{"formula": "monoclinic strontium mononitride (SrN)", "sg": "C2/m, No. 12", "xc": "DFT (PBEsol)", "density of states within about 0.2 eV of the Fermi level [states/eV per atom]": 0.521}
{"formula": "orthorhombic Ru1 Ta1", "sg": "Cmmm, No. 65", "xc": "hybrid DFT (HSE06)", "density of states within about 0.2 eV of the Fermi level [states/eV per atom]": 0.644, "mean Fermi velocity [10⁵ m/s]": 5.329}
{"formula": "cubic Al12 Ni1(001) surface", "sg": "Im-3, No. 204", "case": "7.5 Å slab", "xc": "DFT (LDA)", "remark": "doubtful", "density of states within about 0.2 eV of the Fermi level [states/eV per atom]": 0.395}
{"formula": "trigonal Cu2 Li1 P2 Yb1", "sg": "P-3m1, No. 164", "xc": "DFT (r2SCAN)", "remark": "doubtful", "density of states within about 0.2 eV of the Fermi level [states/eV per atom]": 1.014}
{"formula": "La5YAg4", "sg": "P4/mmm", "case": "(110) surface, 5.3 Å film", "xc": "DFT (r2SCAN)", "remark": "doubtful", "density of states within about 0.2 eV of the Fermi level [states/eV per atom]": 1.441}
{"formula": "Sc6PtSe2", "sg": "P-62m", "xc": "r²SCAN+SOC", "density of states within about 0.2 eV of the Fermi level [states/eV per atom]": 1.046}
{"formula": "monoclinic Ge1 La1 Rh1", "sg": "C2/m, No. 12", "xc": "hybrid DFT (HSE06)", "density of states within about 0.2 eV of the Fermi level [states/eV per atom]": 0.370}
{"formula": "Hf3Cu4Si2", "sg": "P-62m", "case": "(10-10) surface, 21.6 Å film", "xc": "DFT (r2SCAN)", "density of states within about 0.2 eV of the Fermi level [states/eV per atom]": 0.410}
{"formula": "BaCu2P2", "sg": "I4/mmm", "xc": "hybrid DFT (HSE06)", "density of states within about 0.2 eV of the Fermi level [states/eV per atom]": 0.422}
{"formula": "InAuZrTe3", "case": "(010) film, about 8 Å thick (on the ordered crystal's own axes), with Ag for the outermost In", "xc": "HSE12s", "density of states within about 0.2 eV of the Fermi level [states/eV per atom]": 0.118}
{"formula": "tetragonal Hf5 Rh4 Ru1", "sg": "P4/mmm, No. 123", "xc": "DFT (r2SCAN)", "density of states within about 0.2 eV of the Fermi level [states/eV per atom]": 0.689}
{"formula": "tetragonal Ca1 Ge6 Ni4(001) surface", "sg": "I-42m, No. 121", "case": "13.1 Å slab", "xc": "DFT (PBEsol)", "density of states within about 0.2 eV of the Fermi level [states/eV per atom]": 0.426}
{"formula": "orthorhombic Mg1 Rh1 Y1(001) surface", "sg": "Pnma, No. 62", "case": "12.7 Å slab", "xc": "DFT (r2SCAN)", "density of states within about 0.2 eV of the Fermi level [states/eV per atom]": 0.512}
{"formula": "ScNi2Ge2", "sg": "I4/mmm", "case": "(100) surface, 3.9 Å film", "xc": "r²SCAN+rVV10", "density of states within about 0.2 eV of the Fermi level [states/eV per atom]": 0.625}
{"formula": "tetragonal Bi4 Sc5 Sn1(001) surface", "sg": "I4/m, No. 87", "case": "8.9 Å slab", "xc": "DFT (LDA)", "density of states within about 0.2 eV of the Fermi level [states/eV per atom]": 0.492}
{"formula": "Sr2Ag6Sn", "sg": "P-3m1", "case": "(11-20) surface, 11.9 Å film", "xc": "hybrid DFT (HSE06)", "density of states within about 0.2 eV of the Fermi level [states/eV per atom]": 0.315}
{"formula": "SmCu2In", "sg": "Fm-3m", "xc": "DFT (r2SCAN)", "remark": "not the ground state", "density of states within about 0.2 eV of the Fermi level [states/eV per atom]": 2.134, "mean Fermi velocity [10⁵ m/s]": 1.409, "spin polarisation near the Fermi level [%]": 71.99}
{"formula": "tetragonal Ru5 Sc4 W1(110) surface", "sg": "P4/mmm, No. 123", "case": "8.9 Å slab", "xc": "optB88-vdW", "density of states within about 0.2 eV of the Fermi level [states/eV per atom]": 0.807}
{"formula": "ScHfNi", "sg": "Pnma", "case": "(001) surface, 11.4 Å film", "xc": "mBEEF", "density of states within about 0.2 eV of the Fermi level [states/eV per atom]": 0.909}
{"formula": "tetragonal As2 Ga1 Ni7(100) surface", "sg": "I4/mmm, No. 139", "case": "7.2 Å slab", "xc": "hybrid DFT (HSE06)", "remark": "doubtful: the cells may differ in a second way, such as a distortion that only some of them made, so their differences needn't come from the stated change", "density of states within about 0.2 eV of the Fermi level [states/eV per atom]": 0.429}
{"formula": "monoclinic Ba2 Co1 N2(010) surface", "sg": "C2/m, No. 12", "case": "8.4 Å slab", "xc": "DFT (r2SCAN)", "remark": "doubtful: the cell isn't fully relaxed", "density of states within about 0.2 eV of the Fermi level [states/eV per atom]": 0.271, "spin polarisation near the Fermi level [%]": -41.72, "largest spin moment on one atom [μB]": 1.172}
{"formula": "Ir1 Ni1 O4", "case": "slab model of the (010) surface, film thickness ca. 12 Å, Miller indices {110} in the underlying tetragonal lattice, N substitution at the outermost O positions", "xc": "DFT (PBEsol)", "density of states within about 0.2 eV of the Fermi level [states/eV per atom]": 0.746, "spin polarisation near the Fermi level [%]": 14.07, "largest spin moment on one atom [μB]": 0.890}
{"formula": "Hf1 Nb2 Ta2", "case": "slab model of the (0001) surface, thickness: approx. 10 Å, indexing: ordered cell", "xc": "hybrid DFT (HSE06)", "density of states within about 0.2 eV of the Fermi level [states/eV per atom]": 0.959}
{"formula": "Ge1 Pt2 Sr1 Zn1", "case": "slab model of the (100) surface, about 9 Å thick, orientation given in the ordered crystal's axes, with iridium in place of the outermost platinum", "xc": "hybrid DFT (HSE06)", "remark": "doubtful", "density of states within about 0.2 eV of the Fermi level [states/eV per atom]": 0.299}
{"formula": "Ti3Mo2Zn", "sg": "P4/mmm", "xc": "DFT (r2SCAN)", "remark": "doubtful: the average over energy may be far from the value at the Fermi level itself, and can even change the other way", "density of states within about 0.2 eV of the Fermi level [states/eV per atom]": 1.124}
{"formula": "Sc4Pt2CuZn", "sg": "R-3m", "case": "(11-20) surface, 11.5 Å film", "xc": "r²SCAN+SOC", "density of states within about 0.2 eV of the Fermi level [states/eV per atom]": 0.665}
{"formula": "orthorhombic Mo1 Ta3 W2(010) surface", "sg": "Cmmm, No. 65", "case": "13.6 Å slab", "xc": "DFT (r2SCAN)", "density of states within about 0.2 eV of the Fermi level [states/eV per atom]": 0.796}
{"formula": "MgB2", "case": "(10-11) film, about 11 Å thick", "xc": "DFT (PBEsol)", "density of states within about 0.2 eV of the Fermi level [states/eV per atom]": 0.268}
{"formula": "rhombohedral La2 P1 Pd6(0001) surface", "sg": "R-3m, No. 166", "case": "17.0 Å slab", "xc": "rev-vdW-DF2", "density of states within about 0.2 eV of the Fermi level [states/eV per atom]": 0.509}
{"formula": "hexagonal Au5 Ba1(10-10) surface", "sg": "P6/mmm, No. 191", "case": "4.0 Å slab", "xc": "HISS", "remark": "doubtful", "density of states within about 0.2 eV of the Fermi level [states/eV per atom]": 0.214}
{"formula": "tetragonal Co2 Mo1 Pt1(100) surface", "sg": "I-4m2, No. 119", "case": "7.3 Å slab", "xc": "DFT (r2SCAN)", "density of states within about 0.2 eV of the Fermi level [states/eV per atom]": 0.806, "spin polarisation near the Fermi level [%]": -3.17, "largest spin moment on one atom [μB]": 1.959}
{"formula": "RhCo", "sg": "P4/mmm", "case": "(110) surface, 9.2 Å film", "xc": "PBEsol+SOC", "density of states within about 0.2 eV of the Fermi level [states/eV per atom]": 1.832, "largest spin moment on one atom [μB]": 1.925, "largest orbital moment on one atom, in size [μB]": 0.137}